Computed values

Crystal	System	Method	Remark	Sulfur–carbon bond length [Å]	Interatomic distance of the S-C bond (adsorbate to substrate) [Å]	H···A hydrogen-bond length (accepted from O) [Å]	Height along the surface normal, measured from the adsorbate-free slab's topmost heavy atom [Å]
OCH$_3$-terminated α-cristobalite SiO$_2$(101) (4.9 OCH$_3$/nm²)	S atom (in C2H5S; bonded to C, and to C of the surface; accepting an H bond from O) of reacted EtSH (split into C3H8S (with CH3 from the slab, with no bond to the surface) and H (on O)), adsorbed at a surface density of 0.61 × 10¹⁴ per cm²	r2SCAN+rVV10	other products may be lower	1.82	1.80	2.12	1.3